rhombohedral NaSc6RuI12 (space group #146) by HSE06 => computed bandgap 1.19 eV
triclinic NiAl3V4O16 (space group #2) by harmonic phonons (r2SCAN+U, with PBEsol+U's Born charges) => r2SCAN+U frequency of the lowest zone-center optical mode (imaginary reported as negative) 134 cm-1, highest Γ-point phonon frequency without LO-TO splitting (r2SCAN+U) 1022 cm-1, wavenumber of the softest cell-doubling mode from r²SCAN+U (negative when imaginary) 82 cm-1, largest imaginary phonon frequency (r2SCAN+U, reported as negative, 0 if none) 0 cm-1, maximum phonon frequency ω_max calculated with r²SCAN+U 1033 cm-1, r²SCAN+U mean phonon frequency ⟨ω⟩ 449 cm-1